First-principles data

formula & system & theory & mean r(Cu–Se) [angstrom] & closest approach of carbon and hydrogen atoms in different molecules [angstrom] & closest approach of selenium and hydrogen atoms in different molecules [angstrom] & intermolecular d$_{min}$(C···C) [angstrom] & closest approach of copper and carbon atoms in different molecules [angstrom] \\
\hline
solid Cu2(C5H10NSe2)4 (C5H10NSe2 has SMILES CCN(CC)C(=[Se])[Se-]) & crystal of discrete molecules packed in P21/c, 2 f.u. in the primitive cell & rev-vdW-DF2 & 2.518 & 2.69 & 2.74 & 3.55 & 3.77 \\